First-principles data

Formula, Space group, Method, Energy of formation [eV per atom]
ordered In₀.₄Al₀.₆P₀.₈As₀.₂, #160, PET-MAD-S 1.6 (machine-learned potential), -0.55